DFT results

formula	case	method	remark	mean number of cations bound to N	mean bond length of N [Å]	mean Bader charge of N [e]	shortest distance from N to O vacancy [Å]	shortest distance from N to N [Å]	shortest distance from O vacancy to N [Å]
free-standing wurtzite (P6_3mc) ZnO(0001) slab with 7 cation layers	2×2 cell, with 2 × (OH⁻ added on the positive face and H⁺ added on the negative face), doped with 2 N for O and 1 O vacancy per 36 Å² cell, dopants in the middle layers	r2SCAN+rVV10	not checked against measurements	4	1.920	-1.41	3.18	3.18	3.18